According to DFT-PBEsol, monoclinic AuPdPt$_{10}$ (C2/m) has a mean Pd–neighbor distance (12 nearest neighbors) of 2.773 Å and a mean Au–neighbor distance (12 nearest neighbors) of 2.785 Å. At the DFT-r2SCAN level, orthorhombic Pd$_6$Pt$_2$Zr (Immm) shows a mean Pd–neighbor distance (12 nearest neighbors) of 2.796 Å.